Computed values

| formula | space group | system | method | remark | result |
|---|---|---|---|---|---|
| Zn2Si2P3As | C2 | Ge substituting for As, 1 in 4 | WC | doubtful: it includes the strain energy of another functional's geometry | substitution energy 1.31 eV |
| orthorhombic Ga5N2P2As | Imm2 | (100) surface, 5.5 Å film | HSE06 | - | electron affinity 4.33 eV |
| tetragonal ordered Cd0.5Zn0.5SiP2 | I-4 | Hg_Cd center, 1 in 5 | SevenNet-0 (machine-learned potential) | - | substitution energy 0.52 eV |
| TiRu2Ni2Al3 | Amm2 | Co substituting for Ru, 25% Co | optB86b-vdW | - | density of states within about 0.4 eV of the Fermi level 0.497 states/eV per atom |
| monoclinic Ta16Nb4C15S | Cm | - | HSE06 | - | density of states within about 0.4 eV of the Fermi level 0.281 states/eV per atom |
| rhombohedral Ga4BAs5 | R3m | neutral V_As center (site 3 of 5), 70-atom cell | HSE06 | - | calculated widest gap near the Fermi level 0.481 eV; net spin moment of the cell 1 μB; largest spin moment on one atom 0.183 μB |
| Mn3B2 | P4/mbm | (101) surface, 5.1 Å film | PBEsol+DMFT | - | largest lasting moment of a d shell in the paramagnet 3.216 μB; largest instantaneous moment of a d shell 3.451 μB |
| Hf2S | P63/mmc | Sr substituting for Hf, 1 in 16 | TM | doubtful: it includes the strain energy of another functional's geometry | substitution energy 2.14 eV |
| Mg3HgSe4 | P-43m | As substituting for Se, 1 in 16 | SG4 | doubtful: it includes the strain energy of another functional's geometry | substitution energy 2.63 eV |
| rhombohedral Hf8C4N | R-3m | Zr_Hf center (3-fold site), 1 in 16 | HSE06 | - | substitution energy -0.02 eV |
| TaNb5As2P4 | Cm | neutral Ta-on-Nb antisite (site 4 of 5), 36-atom cell | r²SCAN+SOC | - | density of states within about 0.4 eV of the Fermi level 0.214 states/eV per atom |
| orthorhombic HfGeSi2O8 | Cmm2 | - | r2SCAN | - | volume 9.3 Å³ per atom |
| monoclinic Zr3CoBi | P21/m | (001) surface, 13.9 Å film | PBEsol | - | calculated band gap 0.00 eV |
| rhombohedral In2Ga2Al3N7 | R3m | neutral V_Al center (site 1 of 3), 42-atom cell | r2SCAN | - | mean outward shift of the defect site's first shell of neighbours 0.323 Å; largest shift of a host atom 0.350 Å |
| trigonal BeZn2SeTe2 | P3m1 | (11-20) surface, 8.2 Å film | r²SCAN+SOC | doubtful: it includes the strain energy of another functional's geometry | surface energy 0.32 J/m² |
| TaMo3Se6Te2 | P3m1 | Sb substituting for Mo (site 2 of 3), 1 in 9 | PBEsol | - | density of states within about 0.4 eV of the Fermi level 0.340 states/eV per atom; largest spin moment on one atom 0.000 μB |